Simulation summary

[HISS] O vacancy with 2 added H atoms near the amorphous Al₂O₃/bixbyite In₂O₃(001) interface, 2.4 Å into the bixbyite In2O3 from interface 1 (remark: one site in one model; the passivant doesn't stay bonded at the defect; a nearby site is lower; a lower state of another sort isn't counted; its depth differs with its charge; not checked against measurements): defect passivation energy for atom exchange with H₂ molecules at a mid-gap Fermi level in bixbyite-type In₂O₃ (negative when exothermic) = -2.47 eV
[DFT-r2SCAN] an O vacancy with added 2 H near the interface of amorphous HfO2 on amorphous In3GaZn2O8, 0.5 Å into the amorphous In3GaZn2O8 from interface 2 (remark: one site in one model; the defect moves or rebonds away from this site; a lower structure may be missing; the passivant doesn't stay bonded at the defect; its depth differs with its charge; not checked against measurements): defect passivation energy, H₂ molecule reference, mid-gap Fermi level of amorphous In₃GaZn₂O₈ (negative = energy released) = -1.33 eV
[DFT-r2SCAN] Si dangling bond (backed by two O and one Si) with added H near the interface of SiO2 on Si0.75Ge0.25(110) strained to Si, 1.4 Å into the amorphous SiO2 from interface 1 (remark: one site in one model; a lower structure may be missing; the same calculation in HSE06 missed its lab check): reaction energy ΔE of passivation by atom exchange with H₂ molecules, for a Fermi level in the middle of the Si₀.₇₅Ge₀.₂₅ band gap (ΔE < 0 if exothermic) = -1.48 eV
[HISS] defect complex of an oxygen vacancy and an added hydrogen atom near the a-HfO₂/a-InGaZn₄O₇ heterointerface, 1.8 Å into the amorphous InGaZn4O7 from interface 1 (remark: one site in one model; a lower structure may be missing; the passivant doesn't stay bonded at the defect; not checked against measurements): defect passivation energy, H₂ molecule reference, mid-gap Fermi level of amorphous InGaZn₄O₇ (negative = energy released) = -1.86 eV
[HISS] Ga substituting for In, with H added, near the a-HfO₂/a-In₂O₃ interface, 3.1 Å into the amorphous In2O3 from interface 1 (remark: one site in one model; not checked against measurements): defect passivation energy, H₂ molecule reference, mid-gap Fermi level of amorphous In₂O₃ (negative = energy released) = -2.46 eV
[DFT-r2SCAN] defect complex of an oxygen vacancy and an added hydrogen atom near the a-Al₂O₃/a-InGaZnO₄ heterointerface, 1.6 Å into the amorphous InGaZnO4 from interface 2 (remark: one site in one model; includes a wider rearrangement of the stack; a lower structure may be missing; the passivant doesn't stay bonded at the defect; an unsure charge correction; its depth differs with its charge; not checked against measurements): defect passivation energy, H₂ molecule reference, mid-gap Fermi level of amorphous InGaZnO₄ (negative = energy released) = -1.42 eV
[DFT-HSE06] In vacancy with 2 added H atoms near the amorphous Al₂O₃/amorphous In₃GaZn₂O₈ interface, 2.3 Å into the amorphous In3GaZn2O8 from interface 1 (remark: one site in one model; the defect moves or rebonds away from this site; not checked against measurements): defect passivation energy, H₂ molecule reference, mid-gap Fermi level of amorphous In₃GaZn₂O₈ (negative = energy released) = -4.88 eV
[HISS] an O vacancy with added 2 H near the interface of monoclinic HfO2(001) on amorphous SiO2, 0.5 Å into the monoclinic HfO2 from interface 2 (remark: one site in one model; includes a wider rearrangement of the stack; a nearby site is lower; a lower state of another sort isn't counted; not checked against measurements): passivation reaction energy (negative if exothermic) exchanging atoms with H2 molecules (Fermi level at mid-gap of monoclinic HfO2) = -1.56 eV
[HISS] Ga dangling bond (backed by two As and one O) with added H near the interface of Al2O3 on Ga-terminated GaAs(001), 0.7 Å into the GaAs from interface 1, the upper cation-terminated (001) face of GaAs against Al2O3 (remark: one site in one model; a lower structure may be missing; not checked against measurements): reaction energy ΔE of passivation by atom exchange with H₂ molecules, for a Fermi level in the middle of the GaAs band gap (ΔE < 0 if exothermic) = -0.38 eV
[DFT-r2SCAN] defect complex of an oxygen vacancy and an added hydrogen atom near the a-SiO₂/a-InGaZnO₄ heterointerface, 6.3 Å into the amorphous InGaZnO4 from interface 2 (remark: one site in one model; an unsure charge correction; a lower structure may be missing; the passivant doesn't stay bonded at the defect; not checked against measurements): defect passivation energy, H₂ molecule reference, mid-gap Fermi level of amorphous InGaZnO₄ (negative = energy released) = -1.40 eV
[DFT-HSE06] SiO2 on Si(110), Si dangling bond (backed by three Si, a centre of the Pb family) with added H near the interface, 0.9 Å into the Si from interface 2 (remark: one site in one model; a lower structure may be missing; this method missed its lab check): E(products) − E(reactants) for passivation by atom exchange with molecular H₂, with ε_F at silicon midgap = -1.03 eV
[DFT-r2SCAN] defect complex of an oxygen vacancy and an added hydrogen atom near the a-Al₂O₃/a-InGa₃Zn₂O₈ heterointerface, 1.2 Å into the amorphous Al2O3 from interface 1 (remark: one site in one model; a nearby site is lower; a lower state of another sort isn't counted; includes a wider rearrangement of the stack; a lower structure may be missing; the passivant doesn't stay bonded at the defect; its depth differs with its charge; not checked against measurements): defect passivation energy, H₂ molecule reference, mid-gap Fermi level of amorphous InGa₃Zn₂O₈ (negative = energy released) = -1.40 eV
[DFT-r2SCAN] Sn substituting for Zn, with H added, near the a-Al₂O₃/a-InGaZn₄O₇ interface, 0.3 Å into the amorphous InGaZn4O7 from interface 1 (remark: one site in one model; its depth differs with its charge; not checked against measurements): defect passivation energy, H₂ molecule reference, mid-gap Fermi level of amorphous InGaZn₄O₇ (negative = energy released) = -0.98 eV
[HISS] O dangling bond (back-bonded to two Hf atoms) with added H near the amorphous HfO₂/monolayer WSe₂ interface, 1.2 Å into the amorphous HfO2 from interface 2 (remark: one site in one model; a lower structure may be missing; not checked against measurements): passivation reaction energy (negative if exothermic) exchanging atoms with H2 molecules (Fermi level at mid-gap of monolayer WSe2) = -1.53 eV